Calculated properties

## Eu2GeS4 (P21/m)
r2SCAN+rVV10 results
remark: the magnetic order is undecided
net spin moment: 2.00 μB/atom

## CaEr6Rh2Po2 (Imm2)
r2SCAN meta-GGA results
remark: 4f moments left out
net spin moment: 0.12 μB/atom